DFT results

Compound; Space group; Method; Remark; Result
SrBaS2O8; P-3m1; r²SCAN; -; "Hill-averaged shear modulus GH 21.60 GPa; polycrystalline Young's modulus (Hill) 57.15 GPa; elastic constant C11 85.35 GPa; elastic constant C12 41.92 GPa; elastic constant C13 37.45 GPa"
Co3Mn; P-6m2; r²SCAN; doubtful; formation energy from the elements 0.1 eV per atom